According to PET-MAD-S 1.6 (machine-learned potential), IrPdCuGa (F-43m) has a VRH shear modulus G of 65.10 GPa, an E_Hill of 176.8 GPa, an elastic modulus C11 of 250.9 GPa, an elastic modulus C12 of 185.7 GPa, an elastic modulus C44 of 103.1 GPa and an isotropic Poisson ratio (VRH) of 0.358.
At the PET-MAD-S 1.6 (machine-learned potential) level, ZnSc2GeN4 (Pm, no. 6) shows a VRH shear modulus G of 53.84 GPa, an E_Hill of 143.0 GPa, an isotropic Poisson ratio (VRH) of 0.328, a longitudinal sound speed in the polycrystalline material of 6.794 km s⁻¹, a S-wave velocity of the polycrystalline material of 3.438 km s⁻¹ and a θD from elastic constants of 488.8 K.
According to PET-OMat-S (machine-learned potential), In2Ga4P3Sb3 (P3m1, no. 156) has a VRH shear modulus G of 26.77 GPa, an E_Hill of 68.04 GPa, an elastic modulus C11 of 85.41 GPa, an elastic modulus C12 of 30.96 GPa, an elastic modulus C13 of 27.01 GPa and an elastic modulus C33 of 105.7 GPa.
At the PET-OMAD-S (machine-learned potential) level, AlGa3S4Te2 (Cm, no. 8) shows a VRH shear modulus G of 19.35 GPa, an E_Hill of 46.93 GPa, a maximum zone-centre vibrational frequency of the computational cell of 437.6 cm-1, a formation energy referenced to the I41md phases of Ga2S2Te and Al2S2Te of -0.233 meV/atom, an isotropic Poisson ratio (VRH) of 0.212 and a longitudinal sound speed in the polycrystalline material of 3.594 km s⁻¹.
At the MACE-MPA-0 (machine-learned potential) level, Y2NiCuC (P4/mmm, no. 123) shows a VRH shear modulus G of 43.02 GPa, an E_Hill of 111.8 GPa, an elastic modulus C11 of 155.0 GPa, an elastic modulus C12 of 45.35 GPa, an elastic modulus C13 of 47.94 GPa and an elastic modulus C33 of 266.8 GPa.
According to MACE-MPA-0 (machine-learned potential), Ta2VMo (Fm-3m, no. 225) has a VRH shear modulus G of 52.46 GPa, an E_Hill of 145.9 GPa, an elastic modulus C11 of 354.7 GPa, an elastic modulus C12 of 154.5 GPa, an elastic modulus C44 of 33.00 GPa and an isotropic Poisson ratio (VRH) of 0.390.
At the GFN1-xTB (tight binding) level, Ga2Al2As3Bi (Fmm2, no. 42) shows a VRH shear modulus G of 21.63 GPa, an E_Hill of 56.72 GPa, an isotropic Poisson ratio (VRH) of 0.311, a longitudinal sound speed in the polycrystalline material of 3.980 km s⁻¹, a S-wave velocity of the polycrystalline material of 2.084 km s⁻¹ and a θD from elastic constants of 233.8 K.
According to PBEsol, CsAgC2 (P4/mmm, no. 123) has a VRH shear modulus G of 12.24 GPa, an E_Hill of 31.89 GPa, an elastic modulus C11 of 22.70 GPa, an elastic modulus C12 of 13.71 GPa and an elastic modulus C13 of 0.80 GPa.
According to GAM, In3AlAs2Sb2 (P3m1, no. 156) has a VRH shear modulus G of 21.76 GPa, an E_Hill of 54.56 GPa, an elastic modulus C11 of 66.34 GPa, an elastic modulus C12 of 25.29 GPa, an elastic modulus C13 of 16.40 GPa and an elastic modulus C33 of 83.68 GPa.
At the PET-OMat-S (machine-learned potential) level, CaCu3 (R-3m, no. 166) shows a VRH shear modulus G of 25.39 GPa, an E_Hill of 66.50 GPa, an elastic modulus C11 of 134.1 GPa, an elastic modulus C12 of 59.85 GPa, an elastic modulus C13 of 23.82 GPa and an elastic modulus C33 of 76.36 GPa.
According to PBEsol, Au3PSSe3 (Cm, no. 8) has a VRH shear modulus G of 15.63 GPa, an E_Hill of 41.40 GPa, an isotropic Poisson ratio (VRH) of 0.325, a longitudinal sound speed in the polycrystalline material of 2.713 km s⁻¹, a S-wave velocity of the polycrystalline material of 1.382 km s⁻¹ and a θD from elastic constants of 163.1 K.
According to EAM (force field), W3Mo3Al2 (P-4m2) (remark: doubtful: it relaxed to a cell whose proportions differ from the given one's by over 8%) has a VRH shear modulus G of 89.40 GPa, an E_Hill of 236.1 GPa, an elastic modulus C11 of 347.7 GPa, an elastic modulus C12 of 144.9 GPa, an elastic modulus C13 of 159.3 GPa and an elastic modulus C33 of 347.9 GPa.